First-principles data

At the transition-state theory on optB88-vdW//r2SCAN+rVV10 level, the reaction 4 PC8H18O3* → P2C16H34O5* + PC8H19O3* + PC8H17O3* + H2O* at a full inhibitor layer of octylphosphonic acid (bound by OctPO3H2 → PC8H18O3* + ½ H2; 5.0 per nm²) on pristine TiN(100) (1.78 nm² cell) (remark: r2SCAN+rVV10 missed its lab check on layers' densities and losses; a higher saddle may lie on the way; other bonds change too; the products may lie far above their lowest places; the saddle may be that of another motion; with estimated vibrations) shows a log10 of the reverse rate constant in s⁻¹ (250 °C) of 7.6. According to ωB97M-V//r2SCAN+rVV10, the reaction F* + Hf(MeCp)2Me(OMe) → OMe* + Hf(MeCp)2MeF (Hf(MeCp)2Me(OMe) = methoxo(methyl)bis(methylcyclopentadienyl)hafnium) on amorphous HfO2 with 6.7 F per nm² (1.19 nm² cell) (remark: r2SCAN+rVV10 missed its lab check on barriers; one patch of a glass that a learned potential made; the saddle may be that of another motion; the slab has a lower form) has an activation barrier (from the adsorbed state) of 0.96 eV and a transition-state energy (relative to the separated reactants) of -1.22 eV. According to optB88-vdW//r2SCAN+rVV10, the reaction Rh(acac)3 → C15H20O6Rh* + H* (by C-H scission; Rh(acac)3 = tris(acetylacetonato)rhodium) on bare (0001) face of ruthenium (1.57 nm² cell) (remark: r2SCAN+rVV10 missed its lab check on barriers) has a transition-state energy (relative to the separated reactants) of -2.50 eV. According to transition-state theory on rev-vdW-DF2//r2SCAN+rVV10, the reaction C4H9S* → C4H9* + S* at a full inhibitor layer of butanethiol (bound by BuSH → C4H9S* + ½ H2; 6.1 per nm²) on bare (111) face of copper (1.48 nm² cell) (remark: r2SCAN+rVV10 missed its lab check on layers' densities and losses; the product can fall back, so it assumes a further step that takes 1 s; the products may lie far above their lowest places; with estimated vibrations) has a log10 of the net rate per site in s⁻¹, ignoring competing reactions (150 °C) of -14.9. According to HSE06-D3(BJ)//r2SCAN+rVV10, the reaction O-H* + NiCp2 → O-Ni(C5H5)* + CpH (NiCp2 = bis(cyclopentadienyl)nickel) on methylated amorphous SiO₂ with 2.8 Si-CH₃/nm² and 1.4 OH/nm² (model of SiOCH) (1.45 nm² cell) (remark: r2SCAN+rVV10 missed its lab check on barriers; one patch of a glass that a learned potential made; the slab may have a lower form) has an activation barrier (from the adsorbed state) of 0.89 eV and a transition-state energy (relative to the separated reactants) of 0.19 eV. At the transition-state theory on rev-vdW-DF2//r2SCAN+rVV10 level, the reaction [C6H5O]* + MoCl5 → Cl* + [C6H5O]MoCl4* at a full inhibitor layer of phenol (bound by phenol → C6H5O* + ½ H2; 2.7 per nm²) on bare (110) face of tungsten (1.48 nm² cell, gas at 10 Pa) (remark: not checked against measurements; with estimated vibrations) shows a log10 of the net rate per site in s⁻¹, ignoring competing reactions (250 °C) of 4.1, a log10 of the net rate per site in s⁻¹, ignoring competing reactions (400 °C) of 4.1 and a log10 of the net rate per site in s⁻¹, ignoring competing reactions (550 °C) of 3.9.